Simulation summary

Crystal, Space group, Case, Theory, E_surf [J/m^2]
LuAlO3(11-20) surface, "R3c, rhombohedral", 5.2 Å film, DFT (PBE), 1.21